First-principles data

Compound; System; Functional; Remark; Result
OH-terminated amorphous SiO₂ (4.1 OH nm⁻²); "etch step (*O)SiF3 + PF5(g) → *OPF4 + SiF4(g) (PF5 breaking the last Si-O back bond; once the site has reacted with 2 HF), initial coordination shell of the reacting Si: 3 F at 1.56, 1.57 and 1.57 Å plus 1 O at 1.60 Å, scissile bond 1.60 Å, supercell area 1.45 nm²"; RPBE//r²SCAN+rVV10; "r2SCAN+rVV10 missed its lab check on barriers; one patch of a glass that a learned potential made; one site of one small amorphous model; the surface is metastable, as it has a lower form"; "intrinsic activation barrier (referenced to the adsorbed reactants) 1.73 eV; E_TS (relative to separated reactants) 2.13 eV; backward activation energy E_a,b (adsorbed products as reference) 1.47 eV; overall barrier height (greatest energy of any state above any preceding one, desorption steps included) 2.13 eV"
clean Si(001)-2×1 at an in-plane strain of −1.5%; reaction GeH4(g) → GeH3* + H* (dissociative adsorption) at the two atoms of one dimer (bare Si and bare Si), surface supercell of 2.29 nm²; HSE06-D3(BJ)//r²SCAN+rVV10; r2SCAN+rVV10 missed its lab check on barriers; "transition-state energy relative to the adsorbed state 0.37 eV; TS energy vs. separated reactants -0.18 eV; barrier for the reverse reaction 2.26 eV"
amorphous phase of HfAl₂O₅; reaction Al-O + NH3 → Al-NH2 + H-O of one molecule with one Al-O bond, at a representative 1.79 Å Al–O bond, with the attacked Al coordinated by 4 O, and the leaving O by 1 Al and 2 Hf at 120° and 128° to that bond; r²SCAN on r²SCAN+rVV10 geometries; "barely checked against measurements; a learned potential made the glass; other bonds change too; probably about 0.2 eV too low, to judge by coupled cluster on molecules; the search is unsure in glasses with a metal; includes the molecule's move from another atom, where it may react more easily; the attacked bond doesn't fully break; a higher saddle may lie on the way"; activation energy relative to the molecule's lowest-energy state next to the bond 2.56 eV
H-terminated Si₀.₅Ge₀.₅(100)-(2×1) (one H per dimer atom); reaction PH3 → PH2* + H* (opening one of the surface's Si-Ge bonds), supercell area of 1.22 nm²; optB88-vdW//r²SCAN+rVV10; "r2SCAN+rVV10 missed its lab check on barriers; one random arrangement of the alloy"; "ΔE‡ (from the adsorbed state) 1.53 eV; apparent activation energy relative to the separated reactants 1.24 eV"
clean Co(0001) surface; "reaction Hacac → C5H7O2* + H* (by C-H scission; Hacac = acetylacetone (enol)), supercell area of 0.84 nm²"; RPBE//r²SCAN+rVV10; r2SCAN+rVV10 missed its lab check on barriers; "ΔE‡ (from the adsorbed state) 0.55 eV; apparent activation energy relative to the separated reactants 1.37 eV"
hydrogenated amorphous silicon carbonitride (SiCN:H) with 39% H (modelled as Si36N22C28H54); reaction Si-N + H2S → Si-SH + H-N of one molecule with one Si-N bond, mean over 3 typical bonds; rev-vdW-DF2 on r²SCAN+rVV10 geometries; "barely checked against measurements; the glass is a bond-switching model; probably about 0.2 eV too low, to judge by coupled cluster on molecules; many such bonds gave no path; at some sites the attacked bond doesn't fully break"; activation energy relative to the molecule's lowest-energy state next to the bond 1.67 eV
a-Si₃N₄ slab terminated by NH₂ (4.3 nm⁻²) and NH (4.3 nm⁻²); "reaction C3H8Cl2NSi* + H* → C3H9Cl2NSi at a full inhibitor layer of trichloro(propyl)silane (bound by Si(nPr)Cl3 + H* → SiC3H7Cl2* + HCl; 2.6 per nm²), supercell area of 1.16 nm²"; HSE06-D3(BJ)//r²SCAN+rVV10; "r2SCAN+rVV10 missed its lab check on layers' densities and losses; its edge-sharing tetrahedra may be unusually reactive; one patch of a glass that a learned potential made; the slab has a lower form"; activation energy 2.74 eV
clean W(110) surface; reaction SiH3(NSi2H6) → SiH2(NSi2H6)* + H*, supercell area of 1.13 nm²; optB88-vdW//r²SCAN+rVV10; r2SCAN+rVV10 missed its lab check on barriers; "ΔE‡ (from the adsorbed state) 0.00 eV; apparent activation energy relative to the separated reactants -5.37 eV"
Ru(0001), with a quarter layer of O in hcp hollows (2×2); reaction HfCl4 → HfCl3* + Cl*, 1.01 nm² cell; r²SCAN+rVV10; this method missed its lab check on barriers; "ΔE‡ (from the adsorbed state) 0.51 eV; apparent activation energy relative to the separated reactants -2.31 eV"
borophosphosilicate glass with three B and two P to 14 Si (modelled as Si28B6P4O75); reaction Si-O + NH3 → Si-NH2 + H-O of one molecule with one Si-O bond, mean over 3 typical bonds; PBE0-D3(BJ) on r²SCAN+rVV10 geometries; "barely checked against measurements; the glass is a bond-switching model; probably about 0.2 eV too low, to judge by coupled cluster on molecules; at some sites a higher saddle may lie on the way; at some sites it includes the molecule's move from another atom, where it may react more easily"; activation energy relative to the molecule's lowest-energy state next to the bond 2.36 eV
Ge(100)-2×1 with the dangling bond of every dimer atom saturated by one H; etch step (*Ge)2(*GeH)GeH + HCl(g) → (*Ge)2(*GeH)GeCl + H2(g) (HCl replacing H), in-plane cell area of 1.28 nm²; RPBE//r²SCAN+rVV10; r2SCAN+rVV10 missed its lab check on barriers; "intrinsic activation barrier (referenced to the adsorbed reactants) 1.26 eV; E_TS (relative to separated reactants) 1.40 eV; backward activation energy E_a,b (adsorbed products as reference) 1.93 eV; overall barrier height (greatest energy of any state above any preceding one, desorption steps included) 1.40 eV"
bare α-Al2O3(0001); etch step Cl2(g) → Cl (on 1 Al) + Cl (on 1 O) (Cl2 breaking its Cl-Cl bond), 1.37 nm² cell; HSE06-D3(BJ)//r²SCAN+rVV10; not checked against measurements; "ΔE‡ relative to the adsorbed state 0.40 eV; E_TS relative to the separated reactants -0.16 eV; reverse activation barrier, E_a,rev 0.81 eV"
amorphous Ta2O5 with 4.7 OH per nm²; "reaction AcOH → OAc* + H* (by O-H scission; AcOH = acetic acid), 1.27 nm² cell"; HSE06-D3(BJ)//r²SCAN+rVV10; "r2SCAN+rVV10 missed its lab check on barriers; one patch of a glass that a learned potential made; the slab has a lower form"; "ΔE‡ (from the adsorbed state) 0.44 eV; apparent activation energy relative to the separated reactants -1.07 eV"
bare Mo(110); "reaction Et* + H* → C2H6 (ligand's removal by adsorbed hydrogen; following C2H6 → Et* + H*), 1.12 nm² cell"; rev-vdW-DF2//r²SCAN+rVV10; not checked against measurements; "activation barrier 1.40 eV; energy barrier of the reverse surface reaction, from adsorbed products 0.64 eV"
amorphous HfO₂ surface with an OH density of 6.7 nm⁻²; reaction O-H* + HfCp(OMe)3 → O-Hf(OMe)3* + CpH (HfCp(OMe)3 = (cyclopentadienyl)trimethoxohafnium), supercell area of 1.19 nm²; rev-vdW-DF2//r²SCAN+rVV10; "r2SCAN+rVV10 missed its lab check on barriers; one patch of a glass that a learned potential made"; "ΔE‡ (from the adsorbed state) 1.01 eV; apparent activation energy relative to the separated reactants -1.28 eV"
bare TiN(100) surface; "reaction Ru(dmbd)(CO)3 → RuC9H10O3* (in which its C bonds to the surface's N; Ru(dmbd)(CO)3 = tricarbonyl(2,3-dimethylbutadiene)ruthenium), supercell area of 1.16 nm²"; rev-vdW-DF2//r²SCAN+rVV10; r2SCAN+rVV10 missed its lab check on barriers; "ΔE‡ (from the adsorbed state) 0.64 eV; apparent activation energy relative to the separated reactants -0.62 eV"
amorphous phase of ZrSiO₄; reaction Si-O + H2O → Si-OH + H-O of one molecule with one Si-O bond, avg. over 3 typical bond sites; rev-vdW-DF2 on r²SCAN+rVV10 geometries; "barely checked against measurements; a learned potential made the glass; probably about 0.2 eV too low, to judge by coupled cluster on molecules; the search is unsure in glasses with a metal; at some sites the attacked bond doesn't fully break; includes the molecule's move from another atom, where it may react more easily; at some sites a higher saddle may lie on the way; at some sites the H passes by way of another atom"; activation energy relative to the molecule's lowest-energy state next to the bond 2.04 eV
fluorinated (110) surface of rutile TiO₂ carrying 5.2 F/nm² in terminal positions and 5.2 F/nm² in bridging positions; etch step *TiF2 + HF(g) → *TiF2-F + H (on 1 O) (HF splitting its H-F bond), initial bond lengths of one Ti at the site: Ti–O 1.86, 1.90, 1.90, 2.02 Å and Ti–F 1.97, 1.97 Å, 1.15 nm² cell; r²SCAN+rVV10; "not checked against measurements; sensitive to the slab's thickness; the surface is metastable, as it has a lower form"; "ΔE‡ relative to the adsorbed state 1.09 eV; E_TS relative to the separated reactants 0.80 eV; reverse activation barrier, E_a,rev 0.37 eV; E_a,overall (largest rise from any state to a later one) 1.09 eV"
organosilicate glass (SiCOH) with two methyl groups to three Si (modelled as Si27C18O45H54); reaction Si-CH3 + HBr → Si-Br + CH4 of one molecule with one Si-CH3 bond, at the bond with the lowest transition state found; PBE0-D3(BJ) on r²SCAN+rVV10 geometries; "barely checked against measurements; the glass is a bond-switching model; probably about 0.2 eV too low, to judge by coupled cluster on molecules"; activation energy relative to the molecule's lowest-energy state next to the bond 1.59 eV
clean Si(001)-(2×1) with a single subsurface Sn dopant atom just under the site; reaction SiH4(g) → SiH3* + H* (dissociative adsorption) at the two atoms of one dimer (bare Si and bare Si), surface supercell of 2.36 nm²; RPBE//r²SCAN+rVV10; r2SCAN+rVV10 missed its lab check on barriers; "transition-state energy relative to the adsorbed state 0.30 eV; TS energy vs. separated reactants 0.33 eV; barrier for the reverse reaction 1.99 eV"
bare Cu(111); reaction CF3C2H4SH → C3H4F3S* + H* (by C-H scission), 0.88 nm² cell; RPBE//r²SCAN+rVV10; r2SCAN+rVV10 missed its lab check on barriers; "ΔE‡ (from the adsorbed state) 1.90 eV; apparent activation energy relative to the separated reactants 2.11 eV"
otherwise H-covered Si(001)-2×1; "reaction Si2H6(g) → SiH3* + SiH3* (dissociative adsorption; SiH3 goes to the P atom and SiH3 to the Si atom) at the two atoms of one dimer (bare Si and bare P), 2.36 nm² cell"; r²SCAN+rVV10; this method missed its lab check on barriers; "transition-state energy relative to the adsorbed state 0.50 eV; TS energy vs. separated reactants 0.10 eV; barrier for the reverse reaction 0.99 eV; E_a,overall (largest energy increase from any state to a later one) 0.50 eV"
fluorinated monoclinic ZrO2(-111), with 18.0 F per nm²; etch step *ZrF4 + HCl(g) → *ZrF4-Cl + H (on 1 O) (HCl splitting its H-Cl bond), at a site with one Zr that starts bonded to O at 1.97, O at 1.99, O at 2.24, F at 2.02, F at 2.07, F at 2.16 and F at 2.36 Å, 1.33 nm² cell; HSE06-D3(BJ)//r²SCAN+rVV10; "not checked against measurements; a lower path may exist; the saddle may be that of another motion; the surface is metastable, as it has a lower form"; "intrinsic activation barrier (referenced to the adsorbed reactants) 1.49 eV; E_TS (relative to separated reactants) 1.04 eV; overall activation barrier ΔE‡ (largest uphill difference between any state and a subsequent one) 1.50 eV"
AlN(101̄0) with each surface Al terminated by one F and each surface N by one H; etch step *AlF + *N + HF(g) + H2O(g) → *AlF-F + *N-H + H2O(g) (HF splitting its H-F bond over AlF and N, with H2O as the proton's relay), in-plane cell area of 0.93 nm²; r²SCAN+rVV10; not checked against measurements; "intrinsic activation barrier (referenced to the adsorbed reactants) 2.21 eV; E_TS (relative to separated reactants) 0.95 eV; backward activation energy E_a,b (adsorbed products as reference) 0.31 eV"